HSE06-D3(BJ)//r²SCAN+rVV10 gives the reaction Si2H6(g) → SiH3* + SiH3* (dissociative adsorption; SiH3 goes to the Ge atom and SiH3 to the Ga atom) at the two atoms of one dimer (bare Ge and bare Ga) on otherwise H-covered Ge(001)-2×1 (2.56 nm² cell) (remark: r2SCAN+rVV10 missed its lab check on barriers) a transition-state energy relative to the adsorbed state of 0.62 eV, an E$_{TS}$ − E(separated reactants) of 0.03 eV and a ΔE‡_overall, largest rise from any state to a subsequent one of 0.62 eV.

HSE06-D3(BJ)//r²SCAN+rVV10 with a ωB97M-V cluster correction predicts that the etch step (*O)2SiF2 + HF(g) + NH3(g) → (*O)SiF3 + *OH + NH3(g) (HF breaking the Si-O back bond, with NH3 as the proton's relay; once the site has reacted with 1 HF) on (101) face of α-cristobalite SiO$_{2}$ carrying 4.9 NH$_{2}$ per nm² (cell area 1.63 nm²) (remark: r2SCAN+rVV10 missed its lab check on barriers; the products lie above the transition state; the saddle covers only part of the step; the surface is metastable, as it has a lower form) has an intrinsic activation barrier (referenced to the adsorbed reactants) of 0.46 eV and an energy of the transition state with respect to the infinitely separated reactants of -0.67 eV.

r²SCAN+rVV10 predicts that the reaction AlCl3(g) → AlCl2* + Cl* (dissociative adsorption; AlCl2 goes to the C atom and Cl to the Si atom) at two bonded surface atoms (bare Si and bare C) on otherwise H-passivated 4H-SiC (11-20) surface (cell area 1.07 nm²) (remark: this method missed its lab check on barriers; a higher saddle may lie on the way; the saddle covers only a later part of the step) has a forward activation energy E$_{a}$ (from the initial state) of 0.00 eV and a barrier height measured from the separated reactants of -2.89 eV.

r²SCAN+rVV10 gives the etch step (*N)2(*NH)SiF + CHF3(g) → (*N)2SiF2 + *NH(CHF2) (CHF3 breaking the Si-N back bond (to *NH)) on amorphous Si$_{3}$N$_{4}$ surface bearing 4.3 fluorine atoms and 4.3 NH groups per square nanometer (central Si with r(Si–F) = 1.59 Å and r(Si–N) = 1.69, 1.80, 1.84 Å before reaction, scissile bond 1.69 Å, A$_{cell}$ = 1.16 nm²) (remark: this method missed its lab check on barriers; a state is metallic, and so sensitive to the k-mesh; a structure isn't fully relaxed; its edge-sharing tetrahedra may be unusually reactive; one patch of a glass that a learned potential made; one site of one small amorphous model; other bonds change too; the surface is metastable, as it has a lower form) an intrinsic activation barrier (referenced to the adsorbed reactants) of 2.28 eV, an energy of the transition state with respect to the infinitely separated reactants of 1.92 eV, a ΔE‡_rev of 4.77 eV and an effective activation energy E$_{a}$,eff (greatest rise from any state to any later state) of 2.28 eV.

r²SCAN+rVV10 gives the etch step (*Ge)GeF3 + F(g) → *Ge• + GeF4(g) (F• breaking the last Ge-Ge back bond) on Ge(111), with one H on each top Ge atom (1.25 nm² cell) (remark: this method missed its lab check on barriers; a barrierless path may exist; a lower path may exist; any barrier to the etchant's arrival is left out; its electronic state is in doubt; no saddle was found; semilocal DFT tends to lower or remove radicals' barriers) a barrier height measured from the initial state of the reaction path of 0.80 eV.

RPBE//r²SCAN+rVV10 gives the reaction O-H* + TaF5 → O-TaF4* + HF (first ligand exchange) on hydroxylated m-HfO$_{2}$(-111) with 2.3 terminal and 2.3 bridging OH per nm² (cell area 1.31 nm²) (remark: r2SCAN+rVV10 missed its lab check on barriers; a higher saddle may lie on the way; a lower path may exist) a transition-state energy above the adsorbed reactants of 1.10 eV, a barrier height measured from the separated reactants of -0.38 eV, a reverse barrier from an intermediate of 0.71 eV and an overall kinetic barrier (largest E$_{later}$ − E$_{earlier}$ over all pairs of states, counting desorption) of 1.31 eV.

RPBE//r²SCAN+rVV10 gives the etch step (*NH)2(*O)Si(OH) + HF(g) + H2O(g) → (*NH)(*O)SiF(OH) + *NH2 + H2O(g) (HF breaking the Si-N back bond, with H2O as the proton's relay) on NH$_{2}$/OH/NH-terminated a-Si$_{2}$N$_{2}$O (1.7, 3.4 and 3.4 groups/nm², respectively) (reacting Si: initial d(Si-O) = 1.62, 1.66 Å, d(Si-N) = 1.70, 1.73 Å, 1.73 Å bond broken, 1.18 nm² supercell) (remark: r2SCAN+rVV10 missed its lab check on barriers; a higher saddle may lie on the way; its edge-sharing tetrahedra may be unusually reactive; one patch of a glass that a learned potential made; one site of one small amorphous model; the surface is metastable, as it has a lower form) an intrinsic activation barrier (referenced to the adsorbed reactants) of 1.62 eV.

r²SCAN+rVV10 gives the reaction O-H* + O-Zr(C5H5)(NMe2)2* → (O)2Zr(C5H5)(NMe2)* + HNMe2 (later ligand exchange; following O-H* + ZrCp(NMe2)3 → O-Zr(C5H5)(NMe2)2* + HNMe2; the grafted Zr is bonded to one O and one OH of the surface) on hydroxylated hexagonal La$_{2}$O$_{3}$(0001) surface with 10.0 OH/nm² (1.20 nm² supercell) (remark: this method missed its lab check on barriers; may be largely strain; other bonds change too) a forward barrier from the beginning of the reaction path of 0.21 eV and an E$_{a}$,rev (from adsorbed products) of 0.41 eV.

rev-vdW-DF2//r²SCAN+rVV10 predicts that the ligand transfer F* + AlH(CH3)2 → H* + AlF(CH3)2, which hands H to a top Zr atom (originally bonded to 5 F and 3 O) on fluorinated (-111)-oriented slab of monoclinic ZrO$_{2}$ with 18.0 × 10¹⁴ fluorine atoms per cm² (1.33 nm² supercell) (remark: r2SCAN+rVV10 missed its lab check on barriers; a higher saddle may lie on the way; a lower path may exist; the saddle may be that of another motion; the starting site has a lower form; the surface is metastable, as it has a lower form) has a ΔE‡ relative to the adsorbed state of 0.67 eV, an E$_{TS}$ − E$_{separated}$ reactants of -0.82 eV and a reverse activation barrier relative to the adsorbed products of 0.20 eV.

ωB97M-V//r²SCAN+rVV10 predicts that the reaction AsH2C(CH3)3(g) → AsHC(CH3)3* + H* (dissociative adsorption; AsHC(CH3)3 goes to the Al atom and H to the Sb atom) at two bonded surface atoms (bare Al and bare Sb) on adsorbate-free AlSb(110) (1.61 nm² supercell) (remark: r2SCAN+rVV10 missed its lab check on barriers) has a transition-state energy relative to the adsorbed state of 1.58 eV, an E$_{TS}$ − E(separated reactants) of 0.37 eV and a backward reaction barrier of 1.03 eV.

r²SCAN+rVV10 predicts that the etch step (*Si)2(*SiCl)SiCl + ClF(g) → (*Si)2SiClF + *SiCl2 (ClF breaking the Si-Si dimer bond) on Si(100)-(2×1), with one Cl on each dimer atom (1.18 nm² cell) (remark: this method missed its lab check on barriers; a lower path may exist; for an etchant aimed at that atom, though a free one may go elsewhere) has an intrinsic activation barrier (referenced to the adsorbed reactants) of 0.55 eV, an energy of the transition state with respect to the infinitely separated reactants of 0.34 eV and an effective activation energy E$_{a}$,eff (greatest rise from any state to any later state) of 0.55 eV.

ωB97M-V//r²SCAN+rVV10 predicts that the ligand transfer F* + In(CH3)3 → CH3* + InF(CH3)2, which hands CH3 to a top Mg atom (originally bonded to 5 F) on MgF$_{2}$ (110) surface (1.58 nm² supercell) (remark: r2SCAN+rVV10 missed its lab check on barriers; no saddle was found; the ligand ends on another atom) has a ΔE‡ relative to the adsorbed state of 2.91 eV.